DFT results

Formula & Space group & System & Theory & Result \\
\hline
Zn6S2Se3Te & P3m1 & - & WC & theoretical band gap E$_g$ 0.21 eV \\
Pt$_3$S$_4$Se$_2$ & P$\bar{3}$m1 & at the lattice parameters of Ge$_3$S$_4$Se$_2$ & rVV10 & mean distance to the closest neighbouring atom 2.447 angstrom; average distance from the Pt site to its 6 nearest neighbors 2.458 angstrom \\
Pb$_2$NaCsBr$_6$ & P4/mmm & - & PBEsol & hole effective mass (harmonic mean over directions) 0.144 m0 \\
Zn$_2$SSe & P3m1 & ε_[11$\bar{2}$0] = +1%, uniaxial & LDA & theoretical minimum direct band gap 1.478 eV \\